Simulation summary

rutile SnO2 (P42/mnm, no. 136), F_{O} defect, charge +1, no free-carrier scattering, 1e20 defects/cm³, averaged over directions by PBEsol (partly with r2SCAN force constants) + T-matrix and Boltzmann transport (remark: the same calculation in r2SCAN missed its lab check on dopants that give free carriers; the defect's scattering is probably a little low) → phononic thermal conductivity k_ph at 200 K 56.5 W/m·K, phononic thermal conductivity k_ph at 400 K 25.4 W/m·K, phononic thermal conductivity k_ph at 600 K 16.2 W/m·K